Formula  System  Functional  Remark  IR band intensity per simulation cell (electric field along the surface normal) [km/mol]
hydroxylated α-Al2O3(0001), with 15.3 bridging OH per nm²  band of the C-C stretch of CH bonded to two C and Ru (one mode per cell) at the reacting site after the step O-H* + RuCp2 → O-Ru(C5H5)* + CpH, 1.4 nm² cell  r2SCAN+rVV10  not checked against measurements; the product may have lower forms  11